Calculated properties

Task: estimate the r²SCAN result for Nb5W2 in I4/mmm.
Answer: average QTAIM charge of Nb 0.16 e and average QTAIM charge of W -0.40 e

Task: estimate the r²SCAN result for Ag2MgScF7 in Imm2.
Answer: average QTAIM charge of Ag 0.81 e, average QTAIM charge of Mg 1.80 e, average QTAIM charge of Sc 2.25 e and average QTAIM charge of F -0.81 e

Q: What does r²SCAN give for NaBa3RhO6 in R-3c?
A: The average QTAIM charge of Na is 0.86 e, the average QTAIM charge of Ba is 1.55 e, the average QTAIM charge of Rh is 1.72 e and the average QTAIM charge of O is -1.20 e.

Q: What does r²SCAN give for YSc2ZrAs4 in P2/m?
A: The average QTAIM charge of Y is 1.76 e, the average QTAIM charge of Sc is 1.66 e, the average QTAIM charge of Zr is 1.77 e and the average QTAIM charge of As is -1.72 e.

Task: estimate the r²SCAN result for Y2MgPdO6 in R-3.
Answer: average QTAIM charge of Y 2.24 e, average QTAIM charge of Mg 1.75 e, average QTAIM charge of Pd 1.48 e and average QTAIM charge of O -1.29 e

Task: estimate the r²SCAN+rVV10 result for C3H9Cl2CuNO2 in P21/c.
Answer: average QTAIM charge of N -1.31 e, average QTAIM charge of H 0.20 e, average QTAIM charge of Cu 1.13 e, average QTAIM charge of C 0.70 e, average QTAIM charge of O -1.20 e and average QTAIM charge of Cl -0.64 e

Task: estimate the r²SCAN result for TiRuPt in Cm.
Answer: average QTAIM charge of Ti 1.53 e, average QTAIM charge of Ru -0.40 e and average QTAIM charge of Pt -1.12 e

Task: estimate the r²SCAN result for ScCoAs2 in P4/nmm.
Answer: average QTAIM charge of Sc 1.61 e, average QTAIM charge of Co -0.08 e and average QTAIM charge of As -0.77 e

Task: estimate the r²SCAN result for Ta3CoAl2N in Fd-3m.
Answer: average QTAIM charge of Ta 0.81 e, average QTAIM charge of Co -2.64 e, average QTAIM charge of Al 1.04 e and average QTAIM charge of N -1.87 e

Q: What does r²SCAN+rVV10 give for C22H14Br2O2 in P-1?
A: The average QTAIM charge of C is 0.08 e, the average QTAIM charge of H is 0.06 e, the average QTAIM charge of O is -1.16 e and the average QTAIM charge of Br is -0.10 e.

Q: What does r²SCAN+rVV10 give for HgBHS in R3m?
A: The average QTAIM charge of Hg is 0.01 e, the average QTAIM charge of B is 1.73 e, the average QTAIM charge of H is -0.60 e and the average QTAIM charge of S is -1.14 e.

Task: estimate the r²SCAN result for CuIn2 in Fm-3m.
Answer: average QTAIM charge of Cu -0.47 e and average QTAIM charge of In 0.24 e

Q: What does r²SCAN give for KCu4Se3 in P4/mmm?
A: The average QTAIM charge of K is 0.82 e, the average QTAIM charge of Cu is 0.41 e and the average QTAIM charge of Se is -0.82 e.

Task: estimate the r²SCAN+rVV10 result for LiTl2BiBr6 in P21/c.
Answer: average QTAIM charge of Li 0.91 e, average QTAIM charge of Tl 0.71 e, average QTAIM charge of Bi 1.53 e and average QTAIM charge of Br -0.64 e

Q: What does r²SCAN give for CrCo in Cm?
A: The average QTAIM charge of Cr is 0.41 e and the average QTAIM charge of Co is -0.41 e.

Task: estimate the r²SCAN result for VMnCo2 in P4/mmm.
Answer: average QTAIM charge of V 0.89 e, average QTAIM charge of Mn 0.11 e and average QTAIM charge of Co -0.50 e